Computed values

r²SCAN predicts that tetragonal SrAu2F8 (I-4) has a mean Bader atomic volume of strontium of 16.8 Å3, a mean Bader atomic volume of gold of 18.3 Å3 and a mean Bader atomic volume of fluorine of 14.2 Å3. r²SCAN gives the 151Eu Mössbauer parameters of monoclinic EuV2O6 (C2/m) an isomer shift (IS) at the Eu site relative to EuF3 of -5.5 mm/s.